{"compound": "Si(001)-(2×1) surface terminated with hydrogen except at the reaction site", "system": "band of the bend of CH bonded to C and Si (the higher in wavenumber of 2 such; one mode per cell) at the reacting site after the step C2H2(g) → C2H2* (at the two atoms of one dimer (bare Si and bare Si)), lateral cell size 2.4 nm²", "method": "rev-vdW-DF2", "remark": "not checked against measurements; the product may have lower forms", "out-of-plane IR intensity per cell [km/mol]": 0.0}
{"compound": "hydroxylated α-Al2O3(0001) (15.3 bridging OH/nm²)", "system": "band of the O-H stretch of hydrogen-bonded OH bonded to two Al (the lower in wavenumber of 2 such; one mode per cell) at the reacting site after the step O-SiMe3* + ZnEt2 → O-ZnEt* + SiMe3Et (earlier: SiMe3(NMe2) binds at O-H and loses NMe2 as HNMe2), lateral cell size 1.4 nm²", "method": "PBEsol", "remark": "not checked against measurements; another conformer than in r2SCAN+rVV10; the product may have lower forms", "out-of-plane IR intensity per cell [km/mol]": 2.5}